Simulation summary

CoAg3C6As6 in P-31m, No. 162 / PET-OMat-S (machine-learned potential) (remark: without LO-TO splitting) / highest Γ-point phonon frequency 1089 cm⁻¹
zircon-type LuVO4, uniaxial strain ∥ [001]: +2.4% / PBEsol / static relative permittivity 13.6
ZnCo3Ge2 in P6/mmm, No. 191 / PBEsol / lowest optical phonon frequency at Γ (imaginary shown as negative) 84.56 cm⁻¹
Fe3Pt3Sb2As in P-6, No. 174, with the lattice vectors of Fe3Ni3Sb2As / HSE06 / theoretical band-gap energy 0.00 eV
LaAuZn2Al in Imm2 / r2SCAN+D3(BJ) / formation energy -0.56 eV per atom
Ca4CuZn in P4/mmm / optB88-vdW / formation energy -0.17 eV per atom
AlB2N3 in Cm, No. 8 / HSE06 / theoretical Eg (direct) 4.622 eV
AgMnInS3 in P1, No. 1 / PBEsol / bulk modulus 62 GPa
CaMgBiCl in R-3m, No. 166 / r2SCAN+D3(BJ) / lowest optical phonon frequency at Γ (imaginary shown as negative) 50.99 cm⁻¹
K2PbBiSb in Ima2, No. 46 / r2SCAN+SOC / formation energy -0.36 eV per atom
Ca2Zr2PbGeO10 in P1, No. 1 / PBEsol / CBM effective mass 0.74 m_e
Be3ZnTe4 in P-43m, No. 215 / r2SCAN / formation energy -0.47 eV per atom